First-principles data

PET-OMat-S (machine-learned potential) run on InGa2N2As (P3m1), neutral N-on-As antisite (site 1 of 2), 48-atom cell, from the pure elements finished: energy of formation = -0.7 eV
DFT (r2SCAN) run on K2Li4LuScSb4 (C2/m) (remark: doubtful: it includes the strain energy of another functional's geometry) finished: ΔH_mix relative to KLi2LuSb2 (P-3m1) and KLi2ScSb2 (P-3m1) = 2.616 meV per atom
DFT (r2SCAN) run on Co5Pd(10-10) surface (P-3m1), 13.1 Å film finished: magnetic moment = 1.6 μB/atom
PET-OMAD-S (machine-learned potential) run on La3ScLu4S12 (Pm) finished: volume = 23 Å^3/atom
r2SCAN+D3(BJ) run on AgSbSeS2 (Cm) (remark: doubtful: it includes the strain energy of another functional's geometry) finished: ΔH_mix relative to AgSbSe3 (C2/m) and AgSbS3 (C2/m) = 9.537 meV per atom
DFT (r2SCAN) run on YPt4Ge(001) surface (Pmma), 13.7 Å film finished: surface energy per unit area = 1.0 J m⁻²
DFT (r2SCAN) run on Rh2ZnGe (P4/mmm) finished: lattice constant a = 3.004 angstrom, c = 6.015 angstrom, density = 10.52 g/cm3, average nearest-neighbor distance = 2.585 angstrom, separation of the closest pair of atoms = 2.568 angstrom
DFT (r2SCAN) run on LaBiO2Te(100) surface (I4mm), 6.1 Å film finished: electron affinity χ = 4.2 eV
DFT (PBEsol) run on BaRuP (P4/nmm) finished: elastic stiffness c33 = 32.23 GPa, elastic stiffness c44 = 5.19 GPa, ν_VRH = 0.256
r2SCAN+D3(BJ) run on MgCdSn4O6 (Cm), neutral Sn vacancy (site 4 of 4), 36-atom cell, from the pure elements finished: energy of formation = 2.3 eV
DFT (r2SCAN) run on VCr4Al (P4/mmm), (101) surface, 10.9 Å film (remark: doubtful) finished: average DOS within approximately ±0.2 eV of the Fermi level = 0.631 states/eV per atom, spin polarization near the Fermi level = 9.36 %, max. atomic spin moment m_s = 2.885 Bohr magnetons
SG4 run on Cu5Ge (R32), neutral N_{i}, 24-atom cell, Cu-rich (remark: doubtful: it includes the strain energy of another functional's geometry) finished: energy of formation = 2.2 eV
hybrid DFT (HSE06) run on ordered Zr0.25Ti0.75V2 (P3m1), Mg_{Ti} (next to 1 Ti, 12 V and 3 Zr), 1 in 9 finished: ΔE_sub = 0.1 eV
hybrid DFT (HSE06) run on karelianite (V2O3), Sn_{V}, 1 in 16 finished: net spin magnetisation per cell = 31 Bohr magnetons, max. atomic spin moment m_s = 1.758 Bohr magnetons
r2SCAN+rVV10 run on ordered Ta0.75Nb0.25W2 (P3m1), neutral V_{W} (site 1 of 8), 36-atom cell, from the pure elements (remark: doubtful: it includes the strain energy of another functional's geometry) finished: energy of formation = 4.4 eV
hybrid DFT (HSE06) run on MgYCu (P-62m) finished: enthalpy of formation = -0.2 eV atom⁻¹
DFT (r2SCAN) run on CaHF (F-43m) finished: optical absorption threshold at 10 per micron = 5.536 eV, reflectance R at λ = 589 nm = 6.375 %, index of refraction at 589 nm = 1.675, extinction coefficient k at 589 nm = 0.000, index of refraction at 193 nm = 1.725, extinction coefficient k at 193 nm = 0.656
DFT (r2SCAN) run on LuCuO2 (P6_3/mmc), neutral He_{i}, 32-atom cell, from the pure elements finished: energy of formation = 0.7 eV
DFT (PBEsol) run on Zr2AuC(001) surface (Cmcm), 9.3 Å film finished: average DOS within approximately ±0.2 eV of the Fermi level = 0.738 states/eV per atom
hybrid DFT (HSE06) run on NbPd2 (I4/mmm) (remark: doubtful: it includes the strain energy of another functional's geometry) finished: enthalpy of formation = -0.5 eV atom⁻¹
HISS run on Ta8Pd(100) surface (I4/mmm), 4.8 Å film (remark: doubtful) finished: average DOS within approximately ±0.2 eV of the Fermi level = 0.504 states/eV per atom
DFT (LDA) run on Hf2TiSiO8 (I-4m2), In_{Si}, 1 in 4 (remark: doubtful: the moment doesn't fit the electron count, so bands are partly filled on this k-mesh) finished: net spin magnetisation per cell = 0.661 Bohr magnetons, max. atomic spin moment m_s = 0.057 Bohr magnetons
DFT (LDA) run on NiAu, (001) film, about 14 Å thick finished: average DOS within approximately ±0.2 eV of the Fermi level = 1.175 states/eV per atom, spin polarization near the Fermi level = -59.79 %, max. atomic spin moment m_s = 0.470 Bohr magnetons
DFT (PBEsol) run on LiCd2AlSe4 (I-4), Sn_{Al}, 1 in 5 finished: calculated largest eigenvalue gap in the neighborhood of the Fermi level = 1.065 eV, calculated HOMO-LUMO gap = 0.000 eV
DFT (r2SCAN) run on Ta5Si3 (Fmmm), Co_{Si} (site 1 of 3), 1 in 12 finished: average DOS within approximately ±0.4 eV of the Fermi level = 0.389 states/eV per atom
r2SCAN+D3(BJ) run on ZrRuI6 (P31m), Y_{Zr}, 1 in 6 finished: net spin magnetisation per cell = 1 Bohr magnetons, max. atomic spin moment m_s = 0.229 Bohr magnetons
DFT (r2SCAN) run on TaRh4Al5 (P4/mmm), Ge substituting for Al (site 1 of 3), 1 in 20 finished: lattice constant a = 2.954 angstrom, c = 15.93 angstrom, average nearest-neighbor distance at the 8-coordinate dopant site = 2.560 angstrom, volumetric strain based on volume per atom = 0.278 %
DFT (LDA) run on Ti2Al3, (100)-oriented film, about 8 Å thick ({110} on the underlying cubic axes), with Mg for the outermost Al finished: workfunction = 3.1 eV
vdW-DF-C09 run on In3PAs2 (Imm2), (100) surface, 8.5 Å film finished: IP = 5.0 eV
HISS run on NiS2 (P2_1/c), 2D sheet, 1 layer finished: electron affinity χ = 3.5 eV
DFT (r2SCAN) run on double perovskite La2NiPtO6(010) surface, 8.5 Å film finished: max. atomic spin moment m_s = 1.620 Bohr magnetons
r2SCAN+SOC run on Ir2Al3 (P-3m1), neutral Kr interstitial, 45-atom cell, Al-rich finished: energy of formation = 4.6 eV